Calculated properties

r2SCAN+D4 predicts that Cu2AlGaSe2Te2 (C2) (remark: doubtful) has a mean electron mass of 0.12 electron masses.
r2SCAN meta-GGA gives tetragonal AgZnScY (P4mm, tetragonal) a resistivity times mean free path, ρλ (in the basal plane) of 12.59 10⁻¹⁶ Ω m² and a resistivity times mean free path, ρλ (along c) of 27.83 10⁻¹⁶ Ω m².
DFT (PBEsol) predicts that trigonal GaSnTlF6 (P3, trigonal) has a lattice constant a of 5.691 Å, a density of 5.524 g/cm³ and a mean distance to the nearest neighbour of 2.034 Å.
MS-PBEl gives monoclinic Pb4ZrHf3Y4 (C2/m, monoclinic) a density of states within about 0.4 eV of the Fermi level of 1.125 states/eV per atom.
PET-OMAD-S (machine-learned potential) gives tetragonal NbGaSr2O6 (I4/m, tetragonal) a volume of 12.2 Å³ per atom.
r2SCAN meta-GGA predicts that tetragonal TaGeSb (P4/nmm, tetragonal) (remark: doubtful) has a resistivity times mean free path, ρλ (along c) of 52.38 10⁻¹⁶ Ω m².
HSE06+D3(BJ) predicts that orthorhombic MoW3O8 (Pmm2, orthorhombic) has a volume of 11.0 Å³ per atom.
vdW-DF3-opt1 predicts that rock salt tin telluride (-2.25% [001] uniaxial strain) has an energy relative to the unstrained cell of 7.761 meV/atom and a uniaxial stress, positive in tension of -3.470 GPa.
GLLB-SC predicts that tetragonal Li2SrSiTe4 (I-42m, tetragonal) (biaxially strained by +2.4% in the (001) plane, cell otherwise fixed) has a calculated band gap of 1.67 eV.
HSE06+D3 predicts that S (P3221) (-0.75% uniaxial strain along [0001]) has a calculated band gap of 3.55 eV. Experimentally, unstrained S (Fddd) has a band gap of 2.65 eV (direct).
optB88-vdW gives AuB4 (R-3m) a density of states within about 0.2 eV of the Fermi level of 0.314 states/eV per atom.
HSE06 hybrid DFT predicts that orthorhombic VNaTe3 (C2221, orthorhombic) (remark: doubtful: it relaxed to a cell whose proportions differ from the given one's by over 8%) has an energy of formation of -0.44 eV per atom.